DFT results

The Co_Cd defect in ordered CdTe0.25Se0.75 (space group P-43m) was studied in r2SCAN+rVV10 with HSE06 band edges, where its unpaired-spin count for q = 0 equals 3.
Within r2SCAN with HSE06 band edges, N on O's site in SrSnSi3O9 (space group P-6c2) (site 6k at 0.42 0.29 0.25) (remark: further charges may be stable) is found to have an unpaired-spin count for q = 0 of 1 and an unpaired-spin count for q = -1 of 0.00.
The Br_Se defect in InSiSe3 (space group P-31m) was studied in r2SCAN+rVV10 with HSE06 band edges (remark: further charges may be stable), where its unpaired-spin count for q = +1 equals 0.00 and its unpaired-spin count for q = 0 equals 1.
Within r2SCAN with HSE06 band edges, the O_i defect in Ca4NiO6 (space group R-3c) (remark: further charges may be stable) is found to have an unpaired-spin count for q = +2 of 0.00, an unpaired-spin count for q = +1 of 1 and an unpaired-spin count for q = 0 of 0.00.
The Hf_i defect in monoclinic hafnium dioxide (space group P2_1/c) was studied in r2SCAN with HSE06 band edges (remark: further charges may be stable), where its unpaired-spin count for q = +4 equals 0.00, its unpaired-spin count for q = +3 equals 1, its unpaired-spin count for q = +2 equals 0.00, its unpaired-spin count for q = +1 equals 1 and its unpaired-spin count for q = 0 equals 0.00.
Within r2SCAN with HSE06 band edges, the Li_Mg defect in magnesium germanium nitride (space group I-42d) (remark: further charges may be stable) is found to have an unpaired-spin count for q = 0 of 1 and an unpaired-spin count for q = -1 of 0.00.
Within r2SCAN with HSE06 band edges, the Si_Al defect in CaAl2SiO6 (space group Cc) (4a (0.3, 0.4, 0.97)) is found to have an unpaired-spin count for q = +1 of 0.00, an unpaired-spin count for q = 0 of 1 and an unpaired-spin count for q = -1 of 0.00.
Within r2SCAN+rVV10 with HSE06 band edges, the Li_Mg defect in Er2MgSe4 spinel (remark: further charges may be stable) is found to have an unpaired-spin count for q = 0 of 1 and an unpaired-spin count for q = -1 of 0.00.
The V_Sr defect in alpha-strontium metasilicate (4c lattice site at (0.25, 0.25, 0) in reduced coordinates) was studied in r2SCAN with HSE06 band edges (remark: further charges may be stable), where its unpaired-spin count for q = -1 equals 1 and its unpaired-spin count for q = -2 equals 0.00.
Within r2SCAN+rVV10 with HSE06 band edges, the V_S defect in SbS2 (space group C2/m) (4i Wyckoff site with reduced coordinates (0.49, 0, 0.68)) (remark: further charges may be stable) is found to have an unpaired-spin count for q = +1 of 1, an unpaired-spin count for q = 0 of 0.00 and an unpaired-spin count for q = -2 of 0.00.
Within r2SCAN+rVV10 with HSE06 band edges, the Te_Hg defect in HgZn2Te3 (space group Cc) is found to have an unpaired-spin count for q = +2 of 0.00, an unpaired-spin count for q = +1 of 1, an unpaired-spin count for q = 0 of 0.00, an unpaired-spin count for q = -1 of 1 and an unpaired-spin count for q = -2 of 0.00.
Within r2SCAN with HSE06 band edges, O vacancy in La2Ti2O7 (space group P21) (site 2a at 0.4 0.76 0.06) (remark: further charges may be stable) is found to have an unpaired-spin count for q = +2 of 0.00, an unpaired-spin count for q = +1 of 1 and an unpaired-spin count for q = 0 of 0.00.
Within r2SCAN with HSE06 band edges, the V_Rh defect in O3-NaRhO2 (remark: further charges may be stable) is found to have an unpaired-spin count for q = 0 of 3, an unpaired-spin count for q = -1 of 2, an unpaired-spin count for q = -2 of 1 and an unpaired-spin count for q = -3 of 0.00.
Within r2SCAN with HSE06 band edges, the Cr_Y defect in Y2OS2 (space group P2_1/c) (Wyckoff position 4e at (0.36, 0.55, 0.25)) (remark: further charges may be stable) is found to have an unpaired-spin count for q = +3 of 2, an unpaired-spin count for q = +2 of 3, an unpaired-spin count for q = 0 of 3, an unpaired-spin count for q = -1 of 4 and an unpaired-spin count for q = -2 of 5.
Interstitial O in Ba8Al10O5(BO3)12 (space group P-1) was studied in r2SCAN with HSE06 band edges, where its unpaired-spin count for q = +1 equals 1, its unpaired-spin count for q = 0 equals 0.00, its unpaired-spin count for q = -1 equals 1 and its unpaired-spin count for q = -2 equals 0.00.
The Cu_Ge defect in stannite Cu2CdGeTe4 was studied in r2SCAN+rVV10 with HSE06 band edges (remark: further charges may be stable), where its unpaired-spin count for q = -2 equals 1.